{"formula": "Mo3Al", "sg": "Pm-3n", "case": "Au migration by the vacancy mechanism, on Mo's site, paired with a vacancy of Mo", "xc": "PBEsol on r2SCAN geometries", "remark": "not checked against measurements", "solute-vacancy binding energy (positive if they attract) [eV]": 1.41}